Simulation summary

[r²SCAN] tetragonal HfRu₂Si₂ (space group I4/mmm) (remark: without LO-TO splitting): highest zone-center phonon frequency = 520 cm-1
[LDA] tetragonal CdAs₂ (space group I4₁22), +1.6% uniaxial deformation along [001], cell otherwise fixed (remark: without LO-TO splitting): highest zone-center phonon frequency = 254 cm-1
[WC] monoclinic Na₂Tl₃Br₅ (space group C2/m) (remark: doubtful: it includes the strain energy of another functional's geometry): formation energy = -1.17 eV/atom
[HSE06] Ba2MnTeO6 (space group Fm-3m) (remark: not the ground state; without LO-TO splitting): highest zone-center phonon frequency = 719 cm-1
[TASK] rhombohedral Mg₃Zn₄O₇ (space group R3m), (0001) plane strained biaxially by +3%: computed smallest direct gap = 2.642 eV
[PBEsol] LaY3In4O12 (space group Pm): mean electronic relative permittivity = 4.745, long-wavelength refractive index (mean over directions) = 2.178
[r²SCAN] monoclinic HgZnTe₂ (space group Cm): formation energy = -0.37 eV/atom
[vdW-DF3-opt2] tetragonal Ti₃Zn₂Sn (space group P4/mmm), lattice parameters set to Ti₃Zn₂Ga values: density of states within about 0.2 eV of the Fermi level = 0.867 states/eV per atom
[SevenNet-l3i5 (machine-learned potential)] La2PtNiZn4 (space group Amm2): volume = 20.0 Å³/atom
[r²SCAN] monoclinic BaSn₂S₃ (space group C2/c) (remark: without LO-TO splitting): highest zone-center phonon frequency = 309 cm-1
[r²SCAN+rVV10] rhombohedral BaSb₂Te₄ (space group R3̄m): formation energy = -0.60 eV/atom
[r²SCAN] cubic HfRuFeAl (space group F4̄3m) (remark: doubtful; without LO-TO splitting): highest zone-center phonon frequency = 268 cm-1
[PET-OMat-S (machine-learned potential)] rhombohedral Ti₂CS (space group R3m): formation energy = -1.24 eV/atom
[PBEsol+SOC] tetragonal Ti₃WIr₂ (space group P4/mmm): density of states within about 0.2 eV of the Fermi level = 0.722 states/eV per atom
[DD-RSH-CAM] Al3PAsSb (space group Cm), at 0.5 GPa: computed band gap = 1.47 eV
[GAM] tetragonal HfRh₂Ni (space group P4/mmm): density of states within about 0.2 eV of the Fermi level = 1.226 states/eV per atom, mean Fermi velocity = 2.692 10⁵ m/s
[HSE06] tetragonal Sr₂Cr₃As₂O₂ (space group I4̄m2): volume = 17.3 Å³/atom
[PBEsol] hexagonal TiIrGe (space group P6̄m2): volume = 14.7 Å³/atom
[HSE06] cubic TiMoNiAl (space group F4̄3m): density of states within about 0.2 eV of the Fermi level = 1.065 states/eV per atom, mean Fermi velocity = 2.768 10⁵ m/s, shear modulus (Hill average) = 55.66 GPa, Young's modulus (Hill average) = 150.8 GPa, elastic constant C11 = 257.1 GPa, elastic constant C12 = 129.9 GPa
[HSE06] orthorhombic Mg₂Co₃In (space group Cmmm): computed band gap = 0.00 eV
[HSE06] orthorhombic Ag₅Li (space group Pmmm): lowest optical phonon at the zone centre (negative if imaginary) = 31.23 cm⁻¹
[r²SCAN+rVV10] monoclinic Sc₂Mn₃Sn (space group C2/m): density of states within about 0.4 eV of the Fermi level = 0.805 states/eV per atom, spin polarisation near the Fermi level = -40.05 %, largest spin moment on one atom = 3.900 μB
[PBEsol] monoclinic AgGeSiP₃ (space group Cm): density of states within about 0.2 eV of the Fermi level = 0.100 states/eV per atom, shear modulus (Hill average) = 36.09 GPa, Young's modulus (Hill average) = 95.01 GPa, Poisson's ratio (Hill average) = 0.317, longitudinal speed of sound in a polycrystal = 5.654 km/s, transverse speed of sound in a polycrystal = 2.929 km/s
[Buckingham (force field)] anatase (TiO₂), -0.75% [100] uniaxial strain: energy relative to the unstrained cell = 0.807 meV/atom, uniaxial stress, positive in tension = -3.058 GPa
[MACE-MPA-0 (machine-learned potential)] rhombohedral Ti₆GaO (space group R3̄): elastic constant C44 = 28.75 GPa, Poisson's ratio (Hill average) = 0.409, longitudinal speed of sound in a polycrystal = 5.655 km/s, transverse speed of sound in a polycrystal = 2.218 km/s, elastic Debye temperature = 302.9 K
[LDA] tetragonal CaHfN₂ (space group P4/nmm): mean electronic relative permittivity = 6.711, long-wavelength refractive index (mean over directions) = 2.591, birefringence (extraordinary less ordinary index) = -0.008
[HSE06+BSE] high-pressure clinoenstatite (MgSiO₃): refractive index at 589 nm with excitons = 1.718; vs measured: MgSiO3 (clinoenstatite): refractive index 1.654 (at 589 nm, single listed index)
[SG4] La3Bi2S (space group Immm): volume = 31.4 Å³/atom
[PBEsol] triclinic Li₂Sn₂BrCl₅ (space group P1): lowest optical phonon at the zone centre (negative if imaginary) = 49.54 cm⁻¹, mean electronic relative permittivity = 4.228, long-wavelength refractive index (mean over directions) = 2.056
[PBEsol] tetragonal Mo₃Cr₅ (space group P4/mmm) (remark: doubtful): density of states within about 0.2 eV of the Fermi level = 0.677 states/eV per atom
[PBEsol] trigonal MgYGaGe₂ (space group P3m1): volume = 21.3 Å³/atom
[LDA] orthorhombic CuGe₂As₃ (space group Imm2): volume = 21.9 Å³/atom